Calculated properties

When thermal ALD of Rh on Rh(211) from Rh(C2H4)2(acac), then SiH4 (doses: 10 Pa for 2 s then 100 Pa for 10 s, with 5 s purges, acac: acetylacetonate) is calculated with a mean-field microkinetic model on optB88-vdW//rev-vdW-DF2 (worse than guessing on published processes) (remark: this model missed its lab check; every site acts as a step edge in the model; the model has no sink for the precursor's carbon, so any that stays limits growth; saturation is unsure, as dense layers rebuild the surface; no growth of Rh, with solid Si favoured; that may be false, as this functional puts deposition too far uphill), the net Rh growth per cycle (100 °C) is 0.00 atoms/nm², the net Rh growth per cycle (200 °C) is 0.00 atoms/nm², the net Rh growth per cycle (300 °C) is 0.00 atoms/nm² and the net Rh growth per cycle (400 °C) is 0.00 atoms/nm².